Computed values

compound  system  method  remark  ΔE_rxn for the ligand-uptake step [eV]
HfO2(-111) (monoclinic, fluorinated surface, 18.3 F/nm²)  reaction Hf(THF)* + THF(g) → Hf(THF)2* at a top Hf atom (originally bonded to 6 F; already out on the surface, 6.3 Å from its lattice site), 1.31 nm² cell of a rebuilt version of the surface  ωB97M-V//r2SCAN+rVV10  not checked against measurements; a state may be metastable; the surface has many rebuilt forms, and lower ones may exist; the surface is metastable, as it has a lower form  -1.86
β-ZrF4(100) with one added ZrF4 unit  reaction Zr(CH3COO)3* + F* + CH3COOH(g) → Zr(CH3COO)4* + HF(g) at the added Zr atom (originally bonded to 6 F), lateral cell area of 1.54 nm²  rev-vdW-DF2//r2SCAN+rVV10  not checked against measurements; a state may be metastable; crowded by its periodic images  0.18
fluorinated beta-Ga2O3(010), 11.6 F/nm²  reaction Ga(CF3COO)2* + F* + CF3COOH(g) → Ga(CF3COO)3* + HF(g) at a top Ga atom (originally bonded to 3 F and 2 O), lateral cell area of 1.37 nm²  r2SCAN+rVV10  not checked against measurements; a state may be metastable; the surface is metastable, as it has a lower form  0.27
fluorinated anatase TiO2(101), with 10.3 F per nm²  reaction Ti(NMe2)2* + F* + Ga(NMe2)3(g) → Ti(NMe2)3* + GaF(NMe2)2(g) at a top Ti atom (originally bonded to 4 O and 2 F), lateral cell area of 1.16 nm²  rev-vdW-DF2//r2SCAN+rVV10  not checked against measurements; a state may be metastable  0.95
LaCl3 (10-10)  reaction La(Me2amd)* + Cl* + H(Me2amd)(g) → La(Me2amd)2* + HCl(g) (Me2amd = N,N'-dimethylacetamidinate) at a top La atom (originally bonded to 8 Cl), lateral cell area of 1.96 nm²  RPBE//r2SCAN+rVV10  not checked against measurements  1.24
clean In2O3(111) surface of the bixbyite phase  reaction In(OiPr)* + iPrOH(g) → In(OiPr)2* + H* (on O) at a top In atom (originally bonded to 5 O), lateral cell area of 1.78 nm²  HSE06-D3(BJ)//r2SCAN+rVV10  not checked against measurements; a state may be metastable  -0.88
HfF4 in amorphous form  reaction Hf(Me2amd)* + F* + H(Me2amd)(g) → Hf(Me2amd)2* + HF(g) (Me2amd = N,N'-dimethylacetamidinate) at a top Hf atom (originally bonded to 6 F), lateral cell area of 1.39 nm²  HSE06-D3(BJ)//r2SCAN+rVV10  not checked against measurements; a state may be metastable; one site of one small amorphous model  0.65
NiF2 (110)  reaction Ni* + pyridine(g) → Ni(py)* (py = pyridine) at a top Ni atom (originally bonded to 5 F), lateral cell area of 1.20 nm²  HSE06-D3(BJ)//r2SCAN+rVV10  not checked against measurements  -1.83
amorphous HfOF2  reaction Hf(NMe2)3* + F* + HNMe2(g) → Hf(NMe2)4* + HF(g) at a top Hf atom (originally bonded to 6 F), 1.39 nm² cell  r2SCAN+rVV10  not checked against measurements; one site of one small amorphous model  1.59
InF3(01-12)  reaction In* + CH3CN(g) → In(CH3CN)* at a top In atom (originally bonded to 6 F), 1.17 nm² cell  ωB97M-V//r2SCAN+rVV10  not checked against measurements  -0.82
SnF4 (001)  reaction Sn(acnac)2* + F* + Hacnac(g) → Sn(acnac)3* + HF(g) (acnac = 4-iminopent-2-en-2-olate) at a top Sn atom (originally bonded to 6 F), lateral cell area of 1.65 nm²  r2SCAN+rVV10  not checked against measurements; a state may be metastable  0.14
5-coordinated surface site of ScF3 (100)  reaction Sc* + CH3CN(g) → Sc(CH3CN)* at a top Sc atom (originally bonded to 5 F), lateral cell area of 1.62 nm²  rev-vdW-DF2//r2SCAN+rVV10  not checked against measurements; includes a rearrangement of the surface  -1.39
GaF3(01-12) at its fivefold site  reaction Ga* + F* + CF3COOH(g) → Ga(CF3COO)* + HF(g) at a top Ga atom (originally bonded to 5 F), 2.01 nm² cell  HSE06-D3(BJ)//r2SCAN+rVV10  not checked against measurements  -0.98
bare bixbyite Y2O3(111)  reaction Y(OCH3)* + CH3OH(g) → Y(OCH3)2* + H* (on O) at a top Y atom (originally bonded to 5 O), 1.94 nm² cell  RPBE//r2SCAN+rVV10  not checked against measurements; a state may be metastable  -1.03
adatom on Ni(111)  reaction Ni* + PF3(g) → Ni(PF3)* at the added Ni atom (originally bonded to 3 Ni), lateral cell area of 1.30 nm²  r2SCAN+rVV10  not checked against measurements; a state may be metastable  -1.66
HfF4 (100)  reaction Hf(OH)2* + F* + H2O(g) → Hf(OH)3* + HF(g) at a top Hf atom (originally bonded to 6 F), lateral cell area of 1.52 nm²  rev-vdW-DF2//r2SCAN+rVV10  not checked against measurements  0.31